DFT results

Crystal & Space group & System & Method & Remark & Result & experimental value \\
\hline
amorphous In-Ga oxide (In:Ga = 1:2) & - & Ga atom (bonded to 5 O and 1 H; to 5 O without the defect; 1.76 Å from the defect) at an O vacancy holding one H (charge +1; as H on metal; the missing O was bonded to 2 In and 2 Ga; nearest metals Ga at 1.8 Å, Ga at 2.2 Å, In at 2.3 Å, In at 2.7 Å and Ga at 3.5 Å) & DFT (r2SCAN) & such values missed their lab check; a learned potential made the glass; includes a lasting rearrangement of the glass; the sign means little, as η is near 1 & NQCC C_Q for Ga-71 14.4 MHz; quadrupolar asymmetry parameter ηQ 0.97 & - \\
SbEt3 adsorbed on α-cristobalite SiO2(101) with 4.9 single silanols per nm² & - & coverage 0.61 per nm², intact & r2SCAN+rVV10 & - & shortest nonbonded Sb···H distance between adsorbate Sb and surface H 2.57 Å & - \\
Al6Re & Cmcm & Re on Al's site, the 8f Al site & RPBE + defect scattering theory & not checked against measurements; only the initial slope, as a whole at.% may add far less & average residual resistivity per at.% over crystal directions, dilute limit 102 μΩ cm per at.% & - \\
Al(CH3)3Br* + TiBr3* -> Al(CH3)2Br* + Ti(CH3)Br3* on γ-TiAl(110) with Al termination & - & - & RPBE//rev-vdW-DF2 & may include the slab's own magnetism; the barrier may be too low, as DFT didn't follow the whole path; only an estimate, as no saddle converged & ETS − EIS, with the reactants adsorbed separately as the initial state 0.44 eV & - \\
reaction ScCp2Cl* → ScCp2* + Cl* on Al/Sc-terminated Al3Sc(111) & - & - & harmonic transition-state theory on rev-vdW-DF2 & this method missed its lab check on barriers & log10 of the forward rate coefficient in s⁻¹ at 200 °C 10.1; log10 of the forward rate coefficient in s⁻¹ at 300 °C 10.5; log10 of the forward rate coefficient in s⁻¹ at 400 °C 10.8; log10(k_rev/s⁻¹) at 300 °C, per site at unit coverages 10.3; reactive sticking coefficient at 300 °C (log10) 0.0 & - \\
single adsorbed ruthenium atom on a pseudomorphic ruthenium double layer supported on Pt(111) & - & - & transition-state theory on r2SCAN+rVV10 & not checked against measurements; the added element's arrangement is assumed & hopping rate per path in the easiest direction at 25 °C 360 s⁻¹; hopping rate per path in the easiest direction at 100 °C 36000 s⁻¹; hopping rate per path in the easiest direction at 250 °C 6.8e+06 s⁻¹; hopping rate per path in the easiest direction at 400 °C 1.2e+08 s⁻¹ & - \\
diamond cubic Si & Fd-3m & carbon interstitial neighboring a substitutional antimony impurity, charge 0, spin 1/2, about Cs symmetry, nucleus: Si with 1 C at 1.80 Å and 3 Si at 2.33 to 2.41 Å, 3.08 Å from the atom with the most spin & r2SCAN on HSE06 geometries & the isotropic part lacks core polarization & ²⁹Si a_iso -59.2 MHz; anisotropic part b of the silicon-29 hyperfine interaction (where A∥ = a + 2b) -1.44 MHz & - \\
amorphous Al2O3 with 7.2 OH per nm² & - & tricarbonyl(trimethylenemethane)ruthenium adsorbed on a full inhibitor layer of acetylacetone (enol) (bound by Hacac + OH* → C5H7O2* + H2O; 3.6 per nm²), 1.11 nm² cell & transition-state theory on ωB97M-V//r2SCAN+rVV10 & not checked against measurements; one patch of a glass that a learned potential made; the slab has a lower form; with estimated vibrations & log10 of the first-order rate constant for molecular desorption in s⁻¹ at 150 °C 11.1; log10 of the first-order rate constant for molecular desorption in s⁻¹ at 250 °C 12.4 & - \\
wet-chemical oxidation of the Si-H bond in a Si(GeH3)(OH)2-H cluster representing SiGe by aqueous HO2⁻ & - & multistep oxidation in 1 M etchant with 3 extra explicit solvent waters & ωB97M-V/SMD//B3LYP-D4 & this method missed its lab check & ΔG‡(25 °C, largest rise from reactants or any earlier minimum) 61.6 kJ/mol; log10 k (Eyring, per bond, k in s⁻¹, 25 °C, 1 M etchant) 2.0; decimal logarithm of the second-order Eyring rate coefficient per bond in dm³ mol⁻¹ s⁻¹ at 25 °C and infinite dilution 4.2 & - \\
low-density non-crystalline InGaZnO4 (mass density 5.53 g/cm³) & - & Ga atom (bonded to 4 O; to 5 O without the defect; 2.50 Å from the defect) at an O vacancy (charge +2; the missing O was bonded to 2 In and 2 Ga; nearest metals In at 2.3 Å, Ga at 2.5 Å, In at 2.6 Å, Ga at 3.0 Å and Ga at 3.3 Å) & LAK on r2SCAN geometries & such values missed their lab check; a learned potential made the glass & NQCC C_Q for Ga-71 -22.1 MHz & - \\
wurtzite Al0.67Sc0.33N alloyed with Ti at 4.17% of the metal sites and C at 4.17% of the non-metal sites & - & cell and ions relaxed to zero stress, single Al30Sc16Ti2C2N46 SQS cell & DFT (r2SCAN) & the same calculation in r2SCAN+rVV10 missed its lab check & εxx^∞ (x ⊥ c) 5.25; ε∞,∥ 5.51 & - \\
clean GaAs(110) surface & - & reaction Zn (adatom) + Ga (top layer) → Zn (top layer) + Ga (adatom) (an adatom's exchange into the top layer), 1.35 nm² supercell & ωB97M-V//r2SCAN+rVV10 & not checked against measurements & energy of the products relative to the reactants 0.05 eV & - \\
bare Mo(110) & - & Mo atom (in C10H24MoN3; bonded to 3 N, and to 2 Mo of the surface) of reacted Mo(NtBu)2(NMe2)2 (split into C10H24MoN3 (on Mo) and C2H6N (on Mo)), coverage 0.65 per nm² & r2SCAN+rVV10 & other products may be lower & minimum Mo–N bond length 1.97 Å; largest bond length d(Mo–N) 1.99 Å; shortest bond length Mo-Mo (to the surface) 2.51 Å; longest bond length Mo-Mo (to the surface) 2.70 Å; height relative to the topmost heavy atom of the surface before adsorption 2.1 Å & - \\
oxidative addition step Ir(acac)(CO) (g) + CH3CH2I (g) → Ir(C2H5)(acac)I(CO) (g) & - & acac: acetylacetonate & transition-state theory with Eckart tunneling on r2SCAN-D4//ωB97X-D3(BJ) & the same calculation in ωB97M-V missed its lab check on rates; overstated, as the saddle lies below the reactants; may be far slower at low pressure; backside and radical paths weren't searched & log10(k∞/cm³ molecule⁻¹ s⁻¹) at 100 °C -9.7; log10(k∞/cm³ molecule⁻¹ s⁻¹) at 200 °C -9.6; log10(k∞/cm³ molecule⁻¹ s⁻¹) at 300 °C -9.8; log10(k∞/cm³ molecule⁻¹ s⁻¹) at 400 °C -10.4 & - \\
solid Sn(C6H11S)4 (C6H11S has SMILES [S-]C1CCCCC1) & - & molecular crystal, SG P42/n, 2 f.u./primitive cell & r2SCAN-D4//rev-vdW-DF2 & the same calculation in rev-vdW-DF2 missed its lab check on differences between like compounds & static sublimation energy without vibrational contributions 157.6 kJ/mol; subl. enthalpy (298 K) 156.0 kJ/mol; D4 dispersion contribution to the static sublimation energy 112.6 kJ/mol & - \\
TiRe & Pm-3m & - & RPBE + Boltzmann transport with electron-phonon scattering & the same calculation in r2SCAN missed its lab check & phonon contribution to the electrical resistivity at 295 K 6.66 μΩ-cm; electron mean free path at 295 K, ρλ/ρph 9.61 nm & - \\
gas-phase dissociation TiCl2(OMe)2 → TiCl2(OMe) + OCH3 & - & - & PBE0-D3(BJ)//ωB97X-D3(BJ) & not checked against measurements & BDE(0 K) 3.83 eV & - \\
one H atom on free-standing monolayer h-BN with a divacancy & - & where it lands & r2SCAN+rVV10 & - & calculated band gap at Γ for a periodic sheet of 70 atoms 1.57 eV & - \\
ferroelectric orthorhombic HfO2 & - & nitrogen substitutional on oxygen neighboring an aluminum substitutional on hafnium, energetically preferred configuration in each charge state & hybrid DFT (HSE06) & not checked against measurements & (+/3+) level relative to the valence band maximum 2.04 eV; pressure coefficient of the (+3/+1) charge transition level with respect to the valence band edge -4 meV/GPa; pressure coefficient of the (+3/+1) transition level relative to the conduction band, as depth below the CBM 13 meV/GPa & - \\
NbB2 & P6/mmm & - & PBEsol on r2SCAN geometries & - & formation energy per atom -0.8 eV/atom & formation enthalpy -251.2 kJ/mol (298 K) \\
gas-phase dissociative electron attachment e⁻ + IrCp(C2H4)2 → IrCp(C2H4)⁻ + C2H4 & - & - & r2SCAN-D4//ωB97X-D3(BJ) & not checked against measurements & reaction threshold energy from thermochemistry at 0 K 1.28 eV & - \\
AlSb & F-43m & C on Al's site, charge +1 & r2SCAN + T-matrix & not checked against measurements; the defect's scattering is probably a little low; a weak resonance can come from the cell's size & resonance frequency for phonon scattering 3.1 THz & - \\
one Ru adatom on 0.25 ML I/Cu(100) & - & - & transition-state theory on PBEsol with r2SCAN+rVV10's prefactor & not checked against measurements; the added element's arrangement is assumed & hopping rate per path in the easiest direction at 25 °C 0.00088 s⁻¹; hopping rate per path in the easiest direction at 100 °C 1.2 s⁻¹; hopping rate per path in the easiest direction at 250 °C 4600 s⁻¹; hopping rate per path in the easiest direction at 400 °C 450000 s⁻¹ & - \\
the reaction N(CH3)2* → CH3NCH2* + H* on Al-terminated Al3Ta(110) & - & - & optB88-vdW//rev-vdW-DF2 & not checked against measurements & reaction energy relative to isolated adsorbed species, without coadsorbate interactions 0.98 eV & - \\